* CuAlF4 in P-43m, at 2 GPa: PBEsol average electron effective mass 0.52 mₑ
* ordered ZnS0.25Se0.75 in Amm2, no. 38: r2SCAN average electron effective mass 0.14 mₑ
* gamma-Ba4O9Ta2 in P6_3/m, no. 176: PBEsol average electron effective mass 0.99 mₑ
* AlGaNb2O8 in Cm, no. 8, +0.5% uniaxial deformation along [001]: PBEsol (remark: doubtful) average electron effective mass 1.39 mₑ
* niobium(V) iodide (NbI5) in P-1, no. 2, under 6 GPa pressure: LDA (remark: doubtful: the gap is so narrow that the bands may be inverted) average electron effective mass 1.27 mₑ
* AgCdCsS2 in P2/c, no. 13: LDA average electron effective mass 0.30 mₑ
* Hf2S5Se3Zr2 in Pm, no. 6, under +4.5% shear between [100] and [010]: r2SCAN+D3(BJ) average electron effective mass 0.47 mₑ
* tetragonal perovskite strontium zirconium oxide, under 3 GPa pressure: GLLB-SC average electron effective mass 0.76 mₑ